conversion of Ta(NH₂)F₃* + H* to Ta(NH₂)F₂* + HF* on the N termination of ε-TaN(101̄1) by rev-vdW-DF2 (remark: freeing the products takes more than this barrier; a reactant or product has no intact minimum) -> r(Ta···F) of the scissile bond in the transition structure 3.21 Å, forming F-H bond distance at the TS 0.99 Å, absolute value of the transition-state imaginary frequency, frozen slab 38 1/cm, net Bader charge of the adsorbate at the transition state -0.31 e, zero-point energy correction to the forward activation energy 0.03 eV
the reaction Al(CH3)2* + TaF5* → Al(CH3)2F* + TaF4* on Al-terminated Al3Ta(110) by rev-vdW-DF2 -> r(Ta···F) of the scissile bond in the transition structure 2.48 Å, forming Al-F bond distance at the TS 2.51 Å, absolute value of the transition-state imaginary frequency, frozen slab 137 1/cm, net Bader charge of the adsorbate at the transition state -2.44 e, zero-point energy correction to the forward activation energy -0.01 eV